First-principles data

| Crystal | Symmetry | Functional | Remark | Energy of mixing from PdPtGe2 and PdPtSi2 in the Pmc21 structure [meV/atom] |
|---|---|---|---|---|
| PdPtSiGe | Pmc21 | LAK | doubtful: it includes the strain energy of another functional's geometry | 10.77 |